[r2SCAN+rVV10] fluoborite (Mg3(BO3)F3): shear modulus G = 68 GPa, E-modulus = 171 GPa
[r2SCAN meta-GGA] BiScCl6 (C2, monoclinic): shear modulus G = 5 GPa, E-modulus = 12 GPa
[r2SCAN meta-GGA] BaMg2Si2O7 (Cmcm, orthorhombic): shear modulus G = 33 GPa, E-modulus = 88 GPa
[r2SCAN meta-GGA] CoNi2Ga2Ge (P212121, orthorhombic): shear modulus G = 79 GPa, E-modulus = 206 GPa
[r2SCAN meta-GGA] Pa2Ni2In (P4/mbm, tetragonal): shear modulus G = 51 GPa, E-modulus = 137 GPa
[r2SCAN+rVV10] ScAsTe3 (Pnma, orthorhombic): shear modulus G = 14 GPa, E-modulus = 36 GPa
[r2SCAN meta-GGA] LiHg2 (P6222, hexagonal): shear modulus G = 6 GPa, E-modulus = 18 GPa
[r2SCAN meta-GGA] CsZr4O4(AsO4)3 (P-42m, tetragonal): shear modulus G = 17 GPa, E-modulus = 44 GPa